First-principles data

Task: estimate the PBE0 result for orthorhombic samarium orthoaluminate.
Answer: ion-clamped dielectric constant 3.91, lowest optical phonon frequency ω_opt(Γ) 90 cm^-1 and highest Γ-point phonon frequency including LO–TO splitting 760 cm^-1

Task: estimate the r²SCAN result for Bi24Sb2O41 [P222].
Answer: ion-clamped dielectric constant 5.59, lowest optical phonon frequency ω_opt(Γ) 23 cm^-1, highest Γ-point phonon frequency including LO–TO splitting 716 cm^-1 and average frequency ω_avg of the polar lattice vibrations 46 cm^-1

Q: What does r²SCAN give for CaZrSi2O7 [C2]?
A: The ion-clamped dielectric constant is 3.18.

Task: estimate the HSE06, on the structure from r2SCAN result for Ca₂ScRuO₆ [P2₁/c].
Answer: ion-clamped dielectric constant 5.18

Measurements on ZnS (sphalerite, F-43m) find an electronic permittivity of 5.2.
Task: estimate the r2SCANh result for 8H-zinc(II) sulfide.
Answer: ion-clamped dielectric constant 5.18, lowest optical phonon frequency ω_opt(Γ) 34 cm^-1 and highest Γ-point phonon frequency including LO–TO splitting 348 cm^-1

Task: estimate the PBEsol+U, on the structure from r2SCAN+U result for Bi₂CoMnO₆ [C2/c].
Answer: ion-clamped dielectric constant 9.32

Q: What does HSE06, on the structure from r2SCAN+U give for LiCrMo2O8 [P-1]?
A: The ion-clamped dielectric constant is 3.77.

Q: What does PBE0 give for Sr₂Ga₆O₁₁ [Pnnm]?
A: The ion-clamped dielectric constant is 3.22, the lowest optical phonon frequency ω_opt(Γ) is 6 cm^-1 and the highest Γ-point phonon frequency including LO–TO splitting is 832 cm^-1.

Task: estimate the r²SCAN result for magnesium cyanamide (MgCN₂) [R3̄m].
Answer: ion-clamped dielectric constant 3.22

Q: What does HSEsol give for HgZn3Se4 [Pmn21]?
A: The ion-clamped dielectric constant is 6.73, the lowest optical phonon frequency ω_opt(Γ) is 34 cm^-1 and the highest Γ-point phonon frequency including LO–TO splitting is 248 cm^-1.

Task: estimate the HSE06 result for Ba₂WO₅ [Pnma].
Answer: ion-clamped dielectric constant 3.94, lowest optical phonon frequency ω_opt(Γ) -18 cm^-1 and highest Γ-point phonon frequency including LO–TO splitting 869 cm^-1

Task: estimate the HSE06, on the structure from r2SCAN result for Gd2Hf2O7 [Fd-3m].
Answer: ion-clamped dielectric constant 4.06